crystal, symmetry, system, functional, remark, volume [Å³ per atom]
tetragonal CaPbTe2, P4/mmm, +1.6% biaxial strain in the (001) plane, optB88-vdW, -, 35
orthorhombic WTiO4, Cmmm, -, PET-OMat-S (machine-learned potential), doubtful: it relaxed to a cell whose proportions differ from the given one's by over 8%, 12